Calculated properties

[hybrid DFT (HSE06)] Al2Si2O7, (010) thin film, around 12 Å in thickness, indices relative to the ordered structure's axes: computed VBM–CBM gap = 6.43 eV
[DFT-PBEsol] AlGeO3 (No. 162), (10-10) face, 8.4 Å thick: electron affinity (EA) = 3.71 eV
[r²SCAN+rVV10] SrCoO2Br (No. 63), Te dopant on a Br site (Te_Br), on 1 of 6 sublattice sites (remark: doubtful: it includes the strain energy of another functional's geometry): substitution energy = 2.94 eV
[DFT (r2SCAN)] Cs2OsO2F4 (C2/m): average volume per atom = 18.8 A^3/atom
[BEEF-vdW] Pd7Sn (No. 225), As dopant on a Sn site (As_Sn), on 1 of 4 sublattice sites: electronic DOS in a window of about ±0.4 eV centered on the Fermi energy = 1.208 states/eV per atom
[DFT-PBEsol] NbCo6Al5 (No. 65): electronic DOS in a window of about ±0.4 eV centered on the Fermi energy = 0.578 states/eV per atom, spin polarisation in the vicinity of the Fermi level = 22.08 %, largest on-site spin moment = 0.396 μ_B
[DFT-PBEsol] Cu3AsS4 (No. 215), Be dopant on a Cu site (Be_Cu), on 1 of 12 sublattice sites: substitution energy = -1.16 eV
[DFT (r2SCAN)] BaO8Cl2 (No. 70), N dopant on an O site (N_O) (2-fold site), on 1 of 32 sublattice sites: substitution energy = 4.55 eV
[DFT-PBEsol] IrSnTe4 (No. 12): lowest optical phonon frequency at Γ (imaginary shown as negative) = 56.35 cm-1
[N12] InSb3Se6 (No. 11) (remark: doubtful): directional harmonic mean hole mass ⟨1/mh*⟩⁻¹ = 0.731 m_0
[rev-vdW-DF2] PbCdSe2 (No. 186), (10-10) face, 3.7 Å thick: electron affinity (EA) = 4.08 eV
[SevenNet-l3i5 (machine-learned potential)] Zn2GeSi2O8 (No. 12): average volume per atom = 11.5 A^3/atom